DFT results

Formula; Symmetry; System; Theory; Remark; Result
trigonal CsLiTeCl6; #149; neutral cesium self-interstitial, 27-atom cell; DFT-r2SCAN; doubtful; cell spin magnetic moment 1 Bohr magnetons
cubic CaGd2O4; #227; neutral vacancy on the oxygen sublattice, 28-atom cell; DFT-PBEsol; -; "cell spin magnetic moment 56 Bohr magnetons; highest spin magnetic moment among all atomic sites 6.851 Bohr magnetons"
monoclinic ErAgW2O8; #12; neutral vacancy on the oxygen sublattice (site 1 of 5), 24-atom cell; DFT-PBEsol; -; "cell spin magnetic moment 6 Bohr magnetons; highest spin magnetic moment among all atomic sites 2.792 Bohr magnetons"
MgPb2SSe2; P3m1; neutral Pb-on-S antisite, 24-atom cell; DFT-r2SCAN; doubtful: the moment doesn't fit the electron count, so bands are partly filled on this k-mesh; "cell spin magnetic moment 1.889 Bohr magnetons; highest spin magnetic moment among all atomic sites 0.463 Bohr magnetons"